Q: What does DD-RSH-CAM give for tetragonal AlHf2NbO8 (space group No. 119)?
A: The E_onset (α = 10 μm⁻¹) is 6.731 eV, the reflectance at 589 nm is 10.25 %, the index of refraction n for 589 nm light is 1.942, the optical constant k at λ = 589 nm is 0.000, the index of refraction n for 193 nm light is 2.389 and the optical constant k at λ = 193 nm is 0.073.

Task: estimate the evGW@r²SCAN result for orthorhombic LiS2Sb (space group No. 62).
Answer: E_onset (α = 10 μm⁻¹) 3.254 eV, reflectance at 589 nm 23.34 %, index of refraction n for 589 nm light 2.869, optical constant k at λ = 589 nm 0.000, index of refraction n for 193 nm light 1.837 and optical constant k at λ = 193 nm 2.268

Task: estimate the HSEsol result for tetragonal F4Tl2Zn (space group No. 139) ((001) biaxial strain, ε = -1%).
Answer: E_onset (α = 10 μm⁻¹) 4.941 eV, reflectance at 589 nm 9.142 %, index of refraction n for 589 nm light 1.867, optical constant k at λ = 589 nm 0.000, index of refraction n for 193 nm light 1.882 and optical constant k at λ = 193 nm 1.139

Q: What does r2SCAN give for orthorhombic ordered Zn0.5Cd0.5S0.25Se0.5Te0.25 (space group No. 38)?
A: The E_onset (α = 10 μm⁻¹) is 2.888 eV, the reflectance at 589 nm is 22.29 %, the index of refraction n for 589 nm light is 2.780, the optical constant k at λ = 589 nm is 0.149, the index of refraction n for 193 nm light is 1.935 and the optical constant k at λ = 193 nm is 1.877.

Q: What does r²SCANh give for tetragonal La2MoO6 (space group No. 121)?
A: The E_onset (α = 10 μm⁻¹) is 5.266 eV, the reflectance at 589 nm is 11.87 %, the index of refraction n for 589 nm light is 2.051, the optical constant k at λ = 589 nm is 0.000, the index of refraction n for 193 nm light is 2.245 and the optical constant k at λ = 193 nm is 0.455.

Task: estimate the CAM-B3LYP result for monoclinic As2GaIn2P (space group No. 6).
Answer: E_onset (α = 10 μm⁻¹) 4.109 eV, reflectance at 589 nm 22.10 %, index of refraction n for 589 nm light 2.774, optical constant k at λ = 589 nm 0.000, index of refraction n for 193 nm light 3.518 and optical constant k at λ = 193 nm 1.492

Task: estimate the DD-PBE0 result for orthorhombic ordered Cd0.75Hg0.25S (space group No. 38) ((010) biaxial strain, ε = +1.5%).
Answer: E_onset (α = 10 μm⁻¹) 2.848 eV, reflectance at 589 nm 19.28 %, index of refraction n for 589 nm light 2.513, optical constant k at λ = 589 nm 0.335, index of refraction n for 193 nm light 2.094 and optical constant k at λ = 193 nm 1.324

Q: What does PBE0-1/3 give for cubic Li3AsO4 (lithium arsenate) (space group No. 218) ((001) biaxial strain, ε = -3%)?
A: The E_onset (α = 10 μm⁻¹) is 8.542 eV, the reflectance at 589 nm is 5.475 %, the index of refraction n for 589 nm light is 1.611, the optical constant k at λ = 589 nm is 0.000, the index of refraction n for 193 nm light is 1.747 and the optical constant k at λ = 193 nm is 0.000.

Q: What does mBJ give for YScGa2N4 (space group I-4m2)?
A: The E_onset (α = 10 μm⁻¹) is 3.456 eV, the reflectance at 589 nm is 22.79 %, the index of refraction n for 589 nm light is 2.827, the optical constant k at λ = 589 nm is 0.000, the index of refraction n for 193 nm light is 2.461 and the optical constant k at λ = 193 nm is 1.880.

Task: estimate the PBEsol result for trigonal HfLaO6Sb (space group No. 149) ((11-20) biaxial strain, ε = -1%).
Answer: E_onset (α = 10 μm⁻¹) 4.291 eV, reflectance at 589 nm 13.20 %, index of refraction n for 589 nm light 2.141, optical constant k at λ = 589 nm 0.000, index of refraction n for 193 nm light 2.639 and optical constant k at λ = 193 nm 0.708

Task: estimate the GAM result for orthorhombic As2CsMg3PZn (space group No. 25) ((010) biaxial strain, ε = -1%).
Answer: E_onset (α = 10 μm⁻¹) 2.275 eV, reflectance at 589 nm 32.13 %, index of refraction n for 589 nm light 3.586, optical constant k at λ = 589 nm 0.321, index of refraction n for 193 nm light 1.039 and optical constant k at λ = 193 nm 1.917

Q: What does SOGGA11-X give for monoclinic CuF3 (copper(III) fluoride) (space group No. 12) (remark: doubtful: the result may have an error that comes from the set-up or the analysis)?
A: The E_onset (α = 10 μm⁻¹) is 6.536 eV, the reflectance at 589 nm is 5.657 %, the index of refraction n for 589 nm light is 1.624, the index of refraction n for 193 nm light is 2.306 and the optical constant k at λ = 193 nm is 0.022.